* seifertite (silicon dioxide) [Pbcn, No. 60]: r²SCAN E$_{f}$ -2.82 eV atom⁻¹ [experiment: SiO2 (phase not stated): formation enthalpy -911 kJ/mol]
* Zr3Ir4Zn [Im-3m]: r²SCAN E$_{f}$ -0.74 eV atom⁻¹
* Li$_{5}$Cr$_{6}$O$_{12}$ [C2/c, No. 15]: r2SCAN+U E$_{f}$ -2.34 eV atom⁻¹
* Ca$_{3}$NiSi$_{6}$ [R$\bar{3}$m, No. 166]: r²SCAN E$_{f}$ -0.45 eV atom⁻¹
* V$_{3}$Cr$_{5}$Ag$_{2}$ [P4mm, No. 99]: r²SCAN E$_{f}$ 0.10 eV atom⁻¹
* NaCrP2S6 [P21/c]: r²SCAN E$_{f}$ -0.72 eV atom⁻¹
* C40 vanadium disilicide, NM calculation: r²SCAN E$_{f}$ -0.46 eV atom⁻¹ [experiment: VSi2 (P6222): formation enthalpy -122 kJ/mol (298 K, Knudsen effusion mass spectrometry)]
* LaAsSe [C2/m]: r2SCAN+rVV10 E$_{f}$ -1.81 eV atom⁻¹
* NaAg$_{2}$Cu$_{2}$Fe$_{5}$Se$_{10}$ [I$\bar{4}$, No. 82]: r²SCAN E$_{f}$ -0.41 eV atom⁻¹
* InC$_{2}$ [P2$_{1}$/c, No. 14]: r2SCAN+rVV10 E$_{f}$ 0.02 eV atom⁻¹
* NiMoO3 [P1]: r2SCAN+U E$_{f}$ -1.62 eV atom⁻¹
* SrSnAs [P4/nmm, No. 129]: r²SCAN E$_{f}$ -0.89 eV atom⁻¹
* Ag4RuO5 [P-1]: r²SCAN E$_{f}$ -0.48 eV atom⁻¹
* Mn$_{2}$Al$_{5}$ [P4/mbm, No. 127]: r²SCAN E$_{f}$ -0.18 eV atom⁻¹
* SrCoO$_{2}$F [P2$_{1}$, No. 4]: r2SCAN+U E$_{f}$ -2.42 eV atom⁻¹
* Fe$_{2}$AlGe [Fm$\bar{3}$m, No. 225]: r²SCAN E$_{f}$ 0.04 eV atom⁻¹
* Ti$_{8}$C [Fm$\bar{3}$m, No. 225]: r²SCAN E$_{f}$ -0.15 eV atom⁻¹
* CdGeN2 [Pna21]: r²SCAN E$_{f}$ -0.11 eV atom⁻¹
* LaPtC$_{2}$ [Amm2, No. 38]: r²SCAN E$_{f}$ -0.36 eV atom⁻¹
* CaGe$_{2}$Bi$_{2}$ [P6$_{3}$/mmc, No. 194]: r²SCAN E$_{f}$ -0.21 eV atom⁻¹
* MnScInAlO6 [P31m]: r²SCAN E$_{f}$ -2.76 eV atom⁻¹
* Si2B2O7 [C2/m]: r²SCAN E$_{f}$ -2.50 eV atom⁻¹
* SrRu$_{2}$SiBi$_{2}$ [R$\bar{3}$m, No. 166]: r²SCAN E$_{f}$ -0.18 eV atom⁻¹
* Ti2FeSb3 [P63/mmc]: r²SCAN E$_{f}$ -0.34 eV atom⁻¹
* RhSbTeO$_{6}$ [Cc, No. 9]: r2SCAN+rVV10 E$_{f}$ -1.22 eV atom⁻¹
* Ni2SiO5 [P-1]: r2SCAN+U E$_{f}$ -1.69 eV atom⁻¹
* Nb7O17 [C2/c]: r²SCAN E$_{f}$ -2.87 eV atom⁻¹
* Cu$_{3}$SiO$_{5}$ [Cmc2$_{1}$, No. 36]: r²SCAN E$_{f}$ -1.45 eV atom⁻¹
* Pb$_{2}$ZrO$_{5}$ [P2$_{1}$/m, No. 11]: r2SCAN+rVV10 E$_{f}$ -2.11 eV atom⁻¹
* SrAg$_{5}$Bi$_{3}$ [P1, No. 1]: r²SCAN E$_{f}$ -0.21 eV atom⁻¹
* BiPtTiO6 [P312]: r2SCAN+rVV10 E$_{f}$ -1.70 eV atom⁻¹
* Sr2Mg3S5 [Cmc21]: r²SCAN E$_{f}$ -1.96 eV atom⁻¹